compound, symmetry, functional, result
Cr4 Cu1 S8 V1, #156, HSE06, computed minimum direct band gap 1.06 eV
GaMoO3, R-3, HSE06, computed minimum direct band gap 3.41 eV; crystal density 6.76 g/cc